InGaZnO₄ in the amorphous phase, O atom (bonded to 1 In, 1 Ga and 1 Zn; 2.94 Å from the defect) at interstitial H (charge -1; as H on metal; nearest metals In at 1.9 Å, In at 2.0 Å, Zn at 3.3 Å, Zn at 3.3 Å and Ga at 3.3 Å) by HSE06 on r²SCAN geometries (remark: such values missed their lab check; a learned potential made the glass; usually not the lowest form at this charge; the sign means little, as η is near 1) -> C_Q (e²qQ/h) of ¹⁷O 4.12 MHz
CHNH₂ on Al/Sc-terminated Al₃Sc(111) by optB88-vdW//rev-vdW-DF2 (remark: the same calculation in rev-vdW-DF2 missed its lab check) -> reaction energy to form it from the gases CH₄, NH₃ and H₂ 0.63 eV
GeS₂ glass, reaction Ge-S + H2O → Ge-OH + H-S of one molecule with one Ge-S bond, averaged over 3 representative bonds by rev-vdW-DF2 on r²SCAN+rVV10 geometries (remark: the same calculation in r2SCAN+rVV10 missed its lab check on reaction energies; a learned potential made the glass) -> overall reaction energy from the free gas molecule and guest-free glass to the product (negative if downhill) 0.37 eV
free-standing (100) slab of polar orthorhombic (Pca21) Hf₀.₅Zr₀.₅O₂ with 6 cation layers, polar c axis, alternating Hf and Zr planes, 1 O adsorbed as peroxide on each surface per 26 Å² cell by one-shot HSE06 on r²SCAN+rVV10 orbitals and geometries (remark: not checked against measurements) -> surface energy γ (mean of both faces, relative to the crystal and free O2 at 0 K) 1.61 J/m², E − E_ref (ref.: bulk monoclinic P21/c with isolated O₂ at 0 K) 493.6 meV per cation, E_rel of the parent crystal (reference: bulk monoclinic P21/c) 66.1 meV per cation, surface peroxide formation energy E_f per extra O atom (bare slab reference, O₂ reservoir, negative if favorable) 0.254 eV, ionization energy shift with respect to the bare film (referenced to the bulk band edge, average of both faces) -0.15 eV
InF3(01-12), ligand transfer F* + Hhfac → hfac* + HF, which hands hfac to a top In atom (originally bonded to 6 F), 1.17 nm² cell by rev-vdW-DF2//r²SCAN+rVV10 (remark: r2SCAN+rVV10 missed its lab check on barriers; the product has a lower form) -> overall energy barrier, desorption included (largest energy rise from any state to any later state) 1.28 eV
anation of aqueous [NiF₂(H₂O)₄] by F⁻ to give [NiF₃(H₂O)₃]⁻ and H₂O by ωB97M-V/SMD//B3LYP-D4 with 12 explicit outer waters (remark: this method missed its lab check; the method's mean absolute error on like measurements is 1.8 log units) -> lg K for complex formation at 25 °C -1.1, standard molar Gibbs energy of reaction at 25 °C 6.3 kJ mol⁻¹
gaseous SnCl3(OEt), name: trichloro(ethoxo)tin by PBE0-D3(BJ)//ωB97X-D3(BJ) (remark: not checked against measurements; the ion is at best metastable) -> AIE 9.65 eV
zinc-blende aluminum arsenide (space group F4̄3m, cubic), interstitial magnesium atom, in the q = +2 charge state by DFT (PBEsol) -> isotropic on-site force constant of Mg 7.6 eV/Å²
hydrogenated amorphous silicon nitride (SiN:H) with 20% H (modelled as Si44N62H26), reaction Si-N + CH3OH → Si-OCH3 + H-N of one molecule with one Si-N bond, at one 1.76 Å bond picked as typical, with the attacked Si bonded to 4 N, and the leaving N to 1 H and 2 Si at angles of 103° and 121° to the bond, in the product by r²SCAN+rVV10 (remark: the glass is a bond-switching model; the attacked bond doesn't fully break) -> Si–N distance (attacked atom to leaving atom) 1.91 Å, separation between the Si under attack and the incoming molecule's O 1.78 Å, r(O_mol···H_transferred) 2.09 Å, internuclear distance r from the migrating H to the leaving-group N 1.02 Å
bare GaAs(110), C atom (in C3H9Si; bonded to 3 H and Si; one of 3 alike) of the adsorbed product of the step SiMe3(NMe2) → SiMe3* + NMe2*, coverage 0.74 per nm² by HSE06 ΔSCF on r²SCAN+rVV10 geometries (remark: not checked against measurements; the product may have lower forms) -> C 1s CLS (reference: C bonded to 3 H and 1 Si in gaseous TMSDMA) -0.76 eV
amorphous In-Ga-Zn oxide (In:Ga:Zn = 5:1:6), O atom (bonded to 1 In and 3 Zn; 3.88 Å from the defect) at an O vacancy (charge +2; the missing O was bonded to 2 In and 2 Zn; nearest metals In at 2.2 Å, Zn at 2.2 Å, Zn at 2.2 Å, In at 2.3 Å and Zn at 3.6 Å) by LAK on r²SCAN geometries (remark: such values missed their lab check; a learned potential made the glass; includes a lasting rearrangement of the glass) -> C_Q (e²qQ/h) of ¹⁷O 1.41 MHz
the reaction Al(CH3)2* + MoCl5* → Al(CH3)2Cl* + MoCl4* on Mo(111) by harmonic transition-state theory on rev-vdW-DF2 (remark: this method missed its lab check on barriers; a lower minimum lies just before the saddle; no saddle was found on the path; further bonds break past the saddle) -> log₁₀(k1/s⁻¹), forward step, per site with θ = 1 for each adsorbed reactant, T = 200 °C 13.0, log₁₀(k1/s⁻¹), forward step, per site with θ = 1 for each adsorbed reactant, T = 300 °C 13.1, log₁₀(k1/s⁻¹), forward step, per site with θ = 1 for each adsorbed reactant, T = 400 °C 13.1
lutetium copper silicide LuCu₂Si₂ (space group I4/mmm, tetragonal), r2SCAN-relaxed structure by r²SCAN + SOC + Boltzmann transport with a constant mean free path (remark: the same calculation in r2SCAN missed its lab check) -> 295 K ordinary Hall coeff. (low field, B along a, − for electrons, + for holes) 2.75 ×10⁻¹⁰ m³/C, ordinary weak-field Hall coefficient at 295 K with the field along the c axis (negative for electron-like carriers) 1.24 ×10⁻¹⁰ m³/C, direction-averaged initial slope dρ_H/dB of the ordinary Hall resistivity at 295 K (negative if electron-like) 2.25 ×10⁻¹⁰ m³/C
CaF₂ (calcium fluoride) (space group Fm3̄m, cubic), interstitial oxygen atom, each chemical potential set to the energy per atom of the pure element by r²SCAN with HSE06 band edges (remark: a lower state may be missing; the guest may have taken a host atom's site; not checked against measurements) -> defect formation energy at mid-gap 2.30 eV, equilibrium charge state for a mid-gap Fermi level -1 e
LiTaO₃ (lithium tantalate) (space group R3c, rhombohedral), LiNbO₃-type crystal, [011̄1̄] shear loading on (011̄2), cell otherwise free to relax by r2SCAN meta-GGA -> relative volume change at 1.4% shear strain 0.2 %, relative volume change at 3.5% shear strain 0.3 %, relative volume change at 7% shear strain 0.7 %, relative volume change at 10.5% shear strain 1.2 %, relative volume change at 12.2% shear strain 1.4 %, relative volume change at 14% shear strain 1.6 %
reconstructed hydroxylated hexagonal La₂O₃(0001) (OH-terminated) with 10.0 OH/nm² replaced by Br, 1.20 nm² slab cell by r²SCAN+rVV10 (remark: a rebuilt layer, which a real surface needn't reach) -> change in vacuum level on surface modification, aligned to the potential in the slab interior 2.34 eV